Computed values

Crystal  Space group  System  Functional  Result
Ca2Ag8BiSb  P-4m2  -  DFT (r2SCAN)  density of states within about 0.4 eV of the Fermi energy 0.339 states/eV per atom; energy relative to the composition-weighted average of CaAg4Bi and CaAg4Sb in their F-43m forms -1.182 meV/atom
BaIrIn2  R3m, No. 160  indium-site zinc (Zn_{In}) (site 2 of 2), sublattice concentration 1/16  DFT-PBEsol  density of states within about 0.4 eV of the Fermi energy 0.562 states/eV per atom
Sc4Ir2Pt  R-3m, No. 166  -  DFT (LDA)  density of states within about 0.4 eV of the Fermi energy 0.511 states/eV per atom
Mg6ZnAl  P-6m2, No. 187  neutral aluminum antisite on the zinc site (Al_{Zn}), periodic cell with 48 atoms  SG4  density of states within about 0.4 eV of the Fermi energy 0.395 states/eV per atom